With r2SCAN meta-GGA, we obtain for ZrIn3Bi3Te8 [R-3m] a Voigt–Reuss–Hill shear modulus of 20.65 GPa, an isotropic Young's modulus in the Voigt–Reuss–Hill (VRH) scheme of 50.12 GPa, an elastic tensor component C11 of 64.69 GPa, an elastic tensor component C12 of 14.81 GPa and an elastic tensor component C13 of 18.81 GPa.